## Pd on Ta's site in amorphous Ta36Si14N50, mean over sites
PBEsol on r2SCAN geometries results
remark: not checked against measurements; a learned potential made the glass; the glass settled further at some sites; some hops differ from the host atom's; only 1 site gave a value; sites were chosen for an easy hop of the host's atom
binding energy to a neighbouring Ta vacancy (positive if they attract): -0.73 eV
activation energy of the vacancy hop relative to Ta's own (barrier difference less binding): 0.21 eV

## Li on Ta's site in amorphous Ta4N5, mean over sites
RPBE on r2SCAN geometries results
remark: not checked against measurements; a learned potential made the glass; only 2 sites gave a value; sites were chosen for an easy hop of the host's atom
binding energy to a neighbouring Ta vacancy (positive if they attract): -0.53 eV

## substitutional Ag on the Ta site in amorphous Ta40W35Si25, average over sites
RPBE on r2SCAN geometries results
remark: not checked against measurements; a learned potential made the glass; only 1 site gave a value; sites were chosen for an easy hop of the host's atom
binding energy to a neighbouring Ta vacancy (positive if they attract): 0.29 eV
barrier to hop into a neighbouring Ta vacancy: 0.30 eV
activation energy of the vacancy hop relative to Ta's own (barrier difference less binding): -0.41 eV

## substitutional Ga on the Ta site in amorphous Ta36Si14N50, average over sites
RPBE on r2SCAN geometries results
remark: not checked against measurements; a learned potential made the glass; only 1 site gave a value; sites were chosen for an easy hop of the host's atom
binding energy to a neighbouring Ta vacancy (positive if they attract): -0.19 eV
barrier to hop into a neighbouring Ta vacancy: 0.46 eV
activation energy of the vacancy hop relative to Ta's own (barrier difference less binding): -0.36 eV

## La on Ta's site in amorphous Ta4N5, mean over sites
RPBE on r2SCAN geometries results
remark: not checked against measurements; a learned potential made the glass; some hops differ from the host atom's; only 2 sites gave a value; sites were chosen for an easy hop of the host's atom
binding energy to a neighbouring Ta vacancy (positive if they attract): 0.43 eV
activation energy of the vacancy hop relative to Ta's own (barrier difference less binding): -0.15 eV

## substitutional Rh on the Ta site in amorphous Ta50Si20N30, average over sites
RPBE on r2SCAN geometries results
remark: not checked against measurements; a learned potential made the glass; sites were chosen for an easy hop of the host's atom
binding energy to a neighbouring Ta vacancy (positive if they attract): 0.07 eV
barrier to hop into a neighbouring Ta vacancy: 0.92 eV
activation energy of the vacancy hop relative to Ta's own (barrier difference less binding): -0.76 eV

## substitutional W on the Ta site in amorphous TaB2, average over sites
r²SCAN results
remark: not checked against measurements; a learned potential made the glass; sites were chosen for an easy hop of the host's atom
binding energy to a neighbouring Ta vacancy (positive if they attract): -0.05 eV
barrier to hop into a neighbouring Ta vacancy: 1.77 eV
activation energy of the vacancy hop relative to Ta's own (barrier difference less binding): -0.07 eV

## Sn on Ta's site in amorphous Ta50Si20N30, mean over sites
PBEsol on r2SCAN geometries results
remark: not checked against measurements; a learned potential made the glass; some hops differ from the host atom's; sites were chosen for an easy hop of the host's atom
binding energy to a neighbouring Ta vacancy (positive if they attract): 0.71 eV

## substitutional Y on the Ta site in amorphous Ru50Ta50, average over sites
RPBE on r2SCAN geometries results
remark: not checked against measurements; a learned potential made the glass; only 1 site gave a value; sites were chosen for an easy hop of the host's atom
binding energy to a neighbouring Ta vacancy (positive if they attract): 0.43 eV
barrier to hop into a neighbouring Ta vacancy: 0.44 eV

## La on Ta's site in amorphous Ta50Si20N30, mean over sites
r²SCAN results
remark: not checked against measurements; a learned potential made the glass; only 2 sites gave a value; sites were chosen for an easy hop of the host's atom
binding energy to a neighbouring Ta vacancy (positive if they attract): 1.41 eV

## substitutional Ti on the Ta site in amorphous Ta4N, average over sites
RPBE on r2SCAN geometries results
remark: not checked against measurements; a learned potential made the glass; sites were chosen for an easy hop of the host's atom
binding energy to a neighbouring Ta vacancy (positive if they attract): -0.06 eV

## Rh on Ta's site in amorphous Ta4N, mean over sites
PBEsol on r2SCAN geometries results
remark: not checked against measurements; a learned potential made the glass; sites were chosen for an easy hop of the host's atom
binding energy to a neighbouring Ta vacancy (positive if they attract): -0.05 eV
barrier to hop into a neighbouring Ta vacancy: 1.38 eV
activation energy of the vacancy hop relative to Ta's own (barrier difference less binding): 0.57 eV

## substitutional Sn on the Ta site in amorphous Ta2N, average over sites
RPBE on r2SCAN geometries results
remark: not checked against measurements; a learned potential made the glass; only 1 site gave a value; sites were chosen for an easy hop of the host's atom
binding energy to a neighbouring Ta vacancy (positive if they attract): 0.96 eV
barrier to hop into a neighbouring Ta vacancy: 0.30 eV
activation energy of the vacancy hop relative to Ta's own (barrier difference less binding): -1.38 eV

## substitutional Ru on the Ta site in amorphous Ta40W35Si25, average over sites
r²SCAN results
remark: not checked against measurements; a learned potential made the glass; only 2 sites gave a value; sites were chosen for an easy hop of the host's atom
binding energy to a neighbouring Ta vacancy (positive if they attract): -0.17 eV
barrier to hop into a neighbouring Ta vacancy: 1.12 eV
activation energy of the vacancy hop relative to Ta's own (barrier difference less binding): 0.35 eV

## Au on Ta's site in amorphous Cu50Ta50, mean over sites
RPBE on r2SCAN geometries results
remark: not checked against measurements; a learned potential made the glass; only 2 sites gave a value; sites were chosen for an easy hop of the host's atom
binding energy to a neighbouring Ta vacancy (positive if they attract): 0.07 eV
barrier to hop into a neighbouring Ta vacancy: 0.46 eV

## substitutional Ti on the Ta site in amorphous TaN, average over sites
RPBE on r2SCAN geometries results
remark: not checked against measurements; a learned potential made the glass; sites were chosen for an easy hop of the host's atom
binding energy to a neighbouring Ta vacancy (positive if they attract): -0.06 eV
barrier to hop into a neighbouring Ta vacancy: 1.00 eV
activation energy of the vacancy hop relative to Ta's own (barrier difference less binding): -0.45 eV